Simulation summary

| Compound | Symmetry | Case | Method | Remark | dNN(Be–O) at q = -2 [Å] | off-center displacement of Be (charge state -2) [Å] |
|---|---|---|---|---|---|---|
| inverse spinel dizinc stannate | No. 91 | point defect Be_Sn | r2SCAN | this charge state isn't settled | 1.57 | 0.79 |